Simulation summary

MnAlB$_3$O$_7$ [Cmme] was studied in r2SCAN+U, where its volume per atom equals 8.2 Å^3/atom.
Within DFT (r2SCAN), NaBa$_2$B$_{17}$C [P4mm] is found to have a heat of formation of -0.38 eV/atom.